α-cristobalite SiO2(101) with 4.9 Si-H per nm², etch step (*O)3SiH + HCl(g) → (*O)2SiHCl + *OH (HCl breaking the Si-O back bond), 1.63 nm² cell by r2SCAN+rVV10 (remark: charges from the smooth valence density) => total Bader charge Q of the gas-derived atoms in the TS structure -0.04 e, Σq_Bader (gas-derived atoms, products adsorbed) -0.09 e
β-Si3N4(0001) with 6.0 NH2 and 6.0 NH per nm², etch step (*N)2(*NH)ZrF + H2O(g) → (*N)2ZrF(OH)···*NH2 (H2O adding across the Zr-N back bond (to *NH); Zr in place of the reacting Si atom; the site also has a dative bond to *NH), 1.50 nm² cell by r2SCAN+rVV10 (remark: charges from the smooth valence density) => total Bader charge Q of the gas-derived atoms in the TS structure -0.09 e, Σq_Bader (gas-derived atoms, products adsorbed) -0.20 e